1. monoclinic hafnium oxide (P21/c, No. 14), W_Hf-Va_Hf, q = -1, S = 1/2, approximately C1 symmetry: HSE06 (remark: this charge is never the stable one) summed spin population Σρ(Hf) -0.02 electrons, summed spin population Σρ(O) 1.02 electrons, summed spin population Σρ(W) 0.00 electrons